Computed values

Hf3SSe3Te2 in P3m1; rVV10; calculated bandgap: 0.0 eV